{"compound": "intermetallic ThOs2", "space_group": "Fd-3m", "system": "neutral Os vacancy, Os-rich environment, 24 atoms per supercell", "method": "HSE", "remark": "doubtful: it includes the strain energy of another functional's geometry", "formation energy [eV]": 2.06}
{"compound": "Hf5TiC6 (hafnium titanium carbide)", "space_group": "P4/mmm", "system": "neutral C vacancy (site 3 of 4), 48 atoms per supercell, pure elements as reference", "method": "r2SCAN+rVV10", "formation energy [eV]": 1.13}
{"compound": "La3P2S", "space_group": "P-3m1", "system": "neutral P vacancy, 54 atoms per supercell, pure elements as reference", "method": "DFT-LDA", "remark": "doubtful: it includes the strain energy of another functional's geometry", "formation energy [eV]": 3.79}
{"compound": "intermetallic AuCu6Sn5", "space_group": "P-6m2", "system": "neutral interstitial Cu, 36 atoms per supercell, pure elements as reference", "method": "OFR2", "remark": "doubtful: it includes the strain energy of another functional's geometry", "formation energy [eV]": -0.78}
{"compound": "ScAcTeO6", "space_group": "P312", "system": "neutral interstitial Sc, 27 atoms per supercell, pure elements as reference", "method": "SevenNet-l3i5 (machine-learned potential)", "formation energy [eV]": -3.14}
{"compound": "intermetallic Pd7Ag", "space_group": "Fm-3m", "system": "neutral Ag-on-Pd antisite defect (next to 12 Pd), Ag-rich environment, 32 atoms per supercell", "method": "GGA-PBEsol", "remark": "doubtful", "formation energy [eV]": 0.00}
{"compound": "Zn5MgS5Se", "space_group": "R3m", "system": "neutral S vacancy (site 4 of 5), 36 atoms per supercell, pure elements as reference", "method": "AM05", "remark": "doubtful: it includes the strain energy of another functional's geometry", "formation energy [eV]": 3.76}
{"compound": "CdHg4Zn3S8 (cadmium mercury zinc sulfide)", "space_group": "P3m1", "system": "neutral Hg vacancy (site 2 of 4), 48 atoms per supercell, pure elements as reference", "method": "PET-OMat-S (machine-learned potential)", "formation energy [eV]": 1.88}